Simulation summary

[HSE06, with a core hole and no reference] LaBi5O9 (Cm): site-averaged oxygen 1s XPS binding energy by the HSE06 core-hole method = 527.01 eV
[HSE06, with a core hole and no reference] AlTa3O9 (Pmc2_1): site-averaged oxygen 1s XPS binding energy by the HSE06 core-hole method = 526.88 eV
[HSE06, with a core hole and no reference] Ce2ThO6 (Immm): site-averaged oxygen 1s XPS binding energy by the HSE06 core-hole method = 525.85 eV